DFT results

With RPBE on rescaled rev-vdW-DF2 geometries, we obtain for substitutional Ir at the Ni site 0.1 Å below the Ni/Si-terminated NiSi(010) surface (axes b < a < c) (remark: the same calculation in rev-vdW-DF2 missed its lab check on pure metals) a substitution energy (Ir taken from solid Ir, Ni returned to ferromagnetic solid Ni) of -0.14 eV and a segregation energy (from the like site 5.0 Å deep, negative if this site is favored) of 0.27 eV.
With ωB97M-V//r²SCAN+rVV10, we obtain for the reaction Hf* + 4 F* + 4 SiBr4(g) → Hf vacancy + HfBr4(g) + 4 SiFBr3(g) at a top Hf atom (originally bonded to 6 F) on amorphous HfOF2 model (1.39 nm² cell) (remark: r2SCAN+rVV10 missed its lab check on which materials etch; one site of one small amorphous model) an overall reaction energy per atom removed of 1.69 eV.
With rev-vdW-DF2, we obtain for an ordered monolayer of the amine C12H27N (R-NH2 → RNH2*, R = dodecyl) on bare Nb(110) (5.21 molecules per nm², 2 per cell) (remark: this kind of calculation missed its lab check) a monolayer thickness (from the uncoated surface's top atom to the molecules', not counting H) of 16.5 Å.
With r²SCAN+rVV10//rev-vdW-DF2, we obtain for Al(CH3CH(CH2)CH3)2I* decomposition to Al(CH3CH(CH2)CH3)2* + I* on the Al termination of Al3Ti(110) (remark: the same calculation in rev-vdW-DF2 missed its lab check; no saddle, as the path falls straight to the products; further bonds break past the saddle; the top lies below the separated reactants or products) an energy of the proposed path's top above the adsorbed reactant of -0.02 eV.